When BaO<sub>6</sub>RuSb<sub>2</sub>Sr<sub>2</sub> (P3m1, No. 156) is calculated with MACE-MPA-0 (machine-learned potential) (remark: doubtful: the cell and its end members may not have kept one structure), the energy of mixing from Ba3RuSb2O6 and Sr3RuSb2O6 in the P-3m1 structure is 4.592 meV/atom.